DFT-LDA run on Nb2Pd3 in Immm finished: density of states within about 0.2 eV of the Fermi level = 0.726 states/eV per atom
mBEEF run on Al3 Co1 Ir2 Ti3 in P-62m, No. 189 finished: density of states within about 0.2 eV of the Fermi level = 0.456 states/eV per atom, spin polarisation near the Fermi level = 12.76 %, largest spin moment on one atom = 0.637 μB